| Crystal | Symmetry | Case | Theory | Result |
|---|---|---|---|---|
| Zr3HfCN3 | Amm2 | on the lattice of Zr3NbCN3 | DFT-r2SCAN | mean NN distance 2.266 Å; average of the 6 shortest interatomic distances from the Hf site 2.261 Å |
| rock-salt GaTe | Fm-3m | +6.75% shear strain between [001] and [110] | DFT-r2SCAN | mean NN distance 2.931 Å; shortest Ga–neighbor distance in the first coordination shell 2.931 Å; first-shell Ga bond distance (max.) 2.932 Å |
| Cu2Mo | Cmcm | constrained to the TiCu2 lattice | DFT-r2SCAN | mean NN distance 2.580 Å; average of the 12 shortest interatomic distances from the Mo site 2.652 Å |
| Hf2VS3Se3 | P3m1 | constrained to the VPt2S3Se3 lattice | rVV10 | mean NN distance 2.543 Å; average of the 6 shortest interatomic distances from the Hf site 2.565 Å |
| SnIn2ZnN4 | I-4 | [100], [001] shear strain component = +6.75% | DFT-r2SCAN | mean NN distance 2.078 Å; shortest Zn–neighbor distance in the first coordination shell 2.035 Å; first-shell Zn bond distance (max.) 2.086 Å |
| Ni2Ru2Mo | I4mm | [001], [110] shear strain component = +3% | DFT-r2SCAN | mean NN distance 2.547 Å; shortest Ru–neighbor distance in the first coordination shell 2.523 Å; first-shell Ru bond distance (max.) 2.791 Å |
| Al2CuAgO4 | P-6m2 | under biaxial strain of +1% in the (0001) plane, other dimensions fixed | DFT-r2SCAN | mean NN distance 1.926 Å; shortest O–neighbor distance in the first coordination shell 1.868 Å; first-shell O bond distance (max.) 2.117 Å |
| Ag4TiY | Cmmm | constrained to the YScAg4 lattice | DFT-r2SCAN | mean NN distance 2.926 Å; average of the 10 shortest interatomic distances from the Ti site 2.984 Å |
| Al5As4Sb | Imm2 | on the lattice of Ga5As4Sb | DFT-r2SCAN | mean NN distance 2.471 Å; average of the 4 shortest interatomic distances from the Al site 2.496 Å |
| PrSeF | P4/nmm | constrained to the PrSF lattice | DFT-PBEsol | mean NN distance 2.609 Å; average of the 13 shortest interatomic distances from the Se site 3.122 Å |
| ZrRhSb | F-43m | on the lattice of NbRhSb | DFT-r2SCAN | mean NN distance 2.677 Å; average of the 4 shortest interatomic distances from the Zr site 2.677 Å |
| LiBaBi | P63/mmc | on the lattice of LiBaSb | DFT-r2SCAN | mean NN distance 3.113 Å; average of the 3 shortest interatomic distances from the Bi site 2.842 Å |